Computed values

Crystal; Case; Functional; Remark; Result
As + Tl system (two neutral atoms in free space); lowest electronic state found, head-on collision, vs. center-of-mass energy; scalar-relativistic CCSD(T); "not checked against measurements; lacks spin-orbit coupling, which matters here"; "r_min(E = 1 eV) 2.029 angstrom; r_min(E = 3 eV) 1.891 angstrom; r_min(E = 10 eV) 1.673 angstrom; r_min(E = 30 eV) 1.440 angstrom; r_min(E = 100 eV) 1.172 angstrom"
Ga + Re system (two neutral atoms in free space); lowest electronic state found, head-on collision, vs. center-of-mass energy; scalar-relativistic ωB97M-V; "not checked against measurements; lacks spin-orbit coupling, which matters here"; "r_min(E = 1 eV) 1.985 angstrom; r_min(E = 3 eV) 1.845 angstrom; r_min(E = 10 eV) 1.631 angstrom; r_min(E = 30 eV) 1.397 angstrom; r_min(E = 100 eV) 1.119 angstrom"
Ga + Zr system (two neutral atoms in free space); lowest electronic state found, head-on collision, vs. center-of-mass energy; scalar-relativistic MP2; "not checked against measurements; less sure, as one determinant describes the pair poorly"; "r_min(E = 3 eV) 1.856 angstrom; r_min(E = 10 eV) 1.616 angstrom"
Si + Hf system (two neutral atoms in free space); lowest electronic state found, head-on collision, vs. center-of-mass energy; scalar-relativistic Hartree-Fock; not checked against measurements; "r_min(E = 300 eV) 0.793 angstrom; r_min(E = 1000 eV) 0.558 angstrom; r_min(E = 3000 eV) 0.3894 angstrom"
an isolated pair of neutral Fe and Sr atoms; lowest electronic state found, head-on collision, by centre-of-mass energy; scalar-relativistic MP2; "not checked against measurements; less sure, as one determinant describes the pair poorly; far from CCSD(T), as second order isn't enough"; "r_min(E = 1 eV) 1.911 angstrom; r_min(E = 3 eV) 1.651 angstrom"
C + Cd system (two neutral atoms in free space); lowest electronic state found, head-on collision, vs. center-of-mass energy; scalar-relativistic LDA; not checked against measurements; "r_min(E = 1000 eV) 0.4166 angstrom; r_min(E = 3000 eV) 0.2673 angstrom"
Fe + Tl system (two neutral atoms in free space); lowest electronic state found, head-on collision, vs. center-of-mass energy; scalar-relativistic CCSD(T); "not checked against measurements; lacks spin-orbit coupling, which matters here; less sure, as one determinant describes the pair poorly"; "r_min(E = 3 eV) 1.936 angstrom; r_min(E = 10 eV) 1.694 angstrom; r_min(E = 30 eV) 1.440 angstrom"
Ge + Hf system (two neutral atoms in free space); lowest electronic state found, head-on collision, vs. center-of-mass energy; scalar-relativistic PBE0; "not checked against measurements; lacks spin-orbit coupling, which matters here"; "r_min(E = 1 eV) 1.881 angstrom; r_min(E = 3 eV) 1.796 angstrom; r_min(E = 10 eV) 1.618 angstrom; r_min(E = 30 eV) 1.391 angstrom; r_min(E = 100 eV) 1.123 angstrom"
Fe + Lu system (two neutral atoms in free space); lowest electronic state found, head-on collision, vs. center-of-mass energy; scalar-relativistic LDA; not checked against measurements; "r_min(E = 1000 eV) 0.628 angstrom; r_min(E = 3000 eV) 0.4557 angstrom"
Y + Au system (two neutral atoms in free space); lowest electronic state found, head-on collision, vs. center-of-mass energy; scalar-relativistic PBE0; not checked against measurements; "r_min(E = 1 eV) 1.969 angstrom; r_min(E = 3 eV) 1.880 angstrom; r_min(E = 10 eV) 1.695 angstrom; r_min(E = 30 eV) 1.467 angstrom; r_min(E = 100 eV) 1.198 angstrom; r_min(E = 300 eV) 0.962 angstrom"
Mn + Hf system (two neutral atoms in free space); lowest electronic state found, head-on collision, vs. center-of-mass energy; scalar-relativistic MP2; "not checked against measurements; lacks spin-orbit coupling, which matters here"; r_min(E = 100 eV) 1.025 angstrom
an isolated pair of neutral He and In atoms; lowest electronic state found, head-on collision, by centre-of-mass energy; scalar-relativistic MP2; not checked against measurements; "r_min(E = 1000 eV) 0.2809 angstrom; r_min(E = 3000 eV) 0.1587 angstrom"
Ar + Rb system (two neutral atoms in free space); lowest electronic state found, head-on collision, vs. center-of-mass energy; scalar-relativistic Hartree-Fock; not checked against measurements; "r_min(E = 1 eV) 2.590 angstrom; r_min(E = 3 eV) 2.241 angstrom; r_min(E = 10 eV) 1.862 angstrom; r_min(E = 30 eV) 1.500 angstrom; r_min(E = 100 eV) 1.103 angstrom; r_min(E = 300 eV) 0.809 angstrom"
H + N system (two neutral atoms in free space); lowest electronic state found, head-on collision, vs. center-of-mass energy; scalar-relativistic LDA; not checked against measurements; r_min(E = 1000 eV) 0.0700 angstrom
Al + I system (two neutral atoms in free space); lowest electronic state found, head-on collision, vs. center-of-mass energy; scalar-relativistic LDA; not checked against measurements; "r_min(E = 1 eV) 1.828 angstrom; r_min(E = 3 eV) 1.756 angstrom; r_min(E = 10 eV) 1.596 angstrom; r_min(E = 30 eV) 1.360 angstrom; r_min(E = 100 eV) 1.044 angstrom; r_min(E = 300 eV) 0.792 angstrom"
I + Re system (two neutral atoms in free space); lowest electronic state found, head-on collision, vs. center-of-mass energy; scalar-relativistic MP2; not checked against measurements; "r_min(E = 300 eV) 1.015 angstrom; r_min(E = 1000 eV) 0.757 angstrom; r_min(E = 3000 eV) 0.558 angstrom"